| Formula | Symmetry | Case | Functional | Mean distance from Li to 4 O neighbours (for the defect's Li) [Å] |
|---|---|---|---|---|
| α-quartz silicon(IV) oxide | P3$_{2}$21 | lithium interstitial defect (Li$_{i}$), C2 geometry, q = +1 | PBEsol at r²SCAN's lattice | 1.956 |